Within a mean-field microkinetic model on r2SCAN+rVV10//rev-vdW-DF2 (worse than guessing on published processes), thermal ALD of Ru on Ru(0001) from Ru(dmpd)2, then O2, then NH3 (doses: 10 Pa for 2 s then 100 Pa for 10 s then 100 Pa for 10 s, with 5 s purges, dmpd: 2,4-dimethylpentadienyl) (remark: this model missed its lab check; the model has no sink for the precursor's carbon, so any that stays limits growth; self-limited growth, with solid RuO2 favoured) is found to have a net Ru growth per cycle (300 °C) of 1.3 atoms/nm².